DFT results

A Ge dopant on a Ta site in tetragonal Ta$_{4}$N$_{5}$ (space group I4/m, no. 87) (chemical-potential range limited by precipitation of the pure elements or by vacancies forming spontaneously, without other compounds as competing phases) was studied in PBEsol on r²SCAN geometries (remark: not checked against measurements), where its dissolution energy of Ge from bulk Ge (Ta-rich) equals 4.58 eV and its dissolution energy of Ge from bulk Ge (N-rich) equals 1.74 eV.

Within DD-PBE0 on r²SCAN geometries, an additional iron atom in the amorphous Al$_{2}$O$_{3}$ matrix (+1 charge state, Fermi level at the middle of the gap, averaged over supercells using the most stable site in each) (remark: not checked against measurements; a learned potential made the glass) is found to have an E$_{sol}$ (ref. free Fe atom) of -2.26 eV.